- Zr2Pt3Zn in P4mm, no. 99: DFT-r2SCAN Im ε_inter at ħω = 3 eV 17, Im ε_inter at ħω = 5 eV 14
- Zr3Pd4Zn2 in C2/m, no. 12: DFT-r2SCAN Im ε_inter at ħω = 0.5 eV 82, Im ε_inter at ħω = 0.75 eV 51, Im ε_inter at ħω = 1 eV 38, Im ε_inter at ħω = 1.25 eV 29, Im ε_inter at ħω = 1.5 eV 21, Im ε_inter at ħω = 2 eV 15
- In8Ga3Sn4 in P-4m2, no. 115: DFT-r2SCAN Im ε_inter at ħω = 0.5 eV 311, Im ε_inter at ħω = 0.75 eV 162, Im ε_inter at ħω = 1 eV 90, Im ε_inter at ħω = 1.25 eV 55, Im ε_inter at ħω = 1.5 eV 37, Im ε_inter at ħω = 2 eV 20
- LaIr2GeAs in P4/nmm, no. 129: DFT-r2SCAN Im ε_inter at ħω = 3 eV 12, Im ε_inter at ħω = 5 eV 11
- Sc7Ir2S2 in Imm2: DFT-r2SCAN Im ε_inter at ħω = 3 eV 9.6, Im ε_inter at ħω = 5 eV 8.5
- Ba2LaAg3O6 in P4/mmm, no. 123: DFT-r2SCAN Im ε_inter at ħω = 0.5 eV 0.72, Im ε_inter at ħω = 0.75 eV 0.13, Im ε_inter at ħω = 1 eV 0.26, Im ε_inter at ħω = 1.25 eV 0.48, Im ε_inter at ħω = 1.5 eV 1.9, Im ε_inter at ħω = 2 eV 1.0
- SrInGe in C2/m, no. 12: DFT-r2SCAN Im ε_inter at ħω = 3 eV 21, Im ε_inter at ħω = 5 eV 5.2
- MgZr2Zn6 in P6/mmm, no. 191: DFT-r2SCAN Im ε_inter at ħω = 3 eV 14, Im ε_inter at ħω = 5 eV 10